Simulation summary

Formula & Symmetry & System & Theory & Remark & Result \\
\hline
Zn$_{6}$MgO$_{7}$ & R3m & - & PBEsol+D3(BJ) & - & hole effective mass (harmonic mean over directions) 0.558 mₑ \\
antimonselite (Sb$_{2}$Se$_{3}$) & - & +1% biaxial strain parallel to (100) & r²SCAN+D3(BJ) & - & hole effective mass (harmonic mean over directions) 0.569 mₑ; E(ε) − E(0) 1.151 meV/atom; avg. in-plane stress (+ = tension) 0.690 GPa \\
CsInMo2O8 & P-3m1 & - & r²SCAN & doubtful & hole effective mass (harmonic mean over directions) 3.403 mₑ \\
Ta$_{2}$YLaO$_{8}$ & P2 & - & PBE & - & hole effective mass (harmonic mean over directions) 2.304 mₑ \\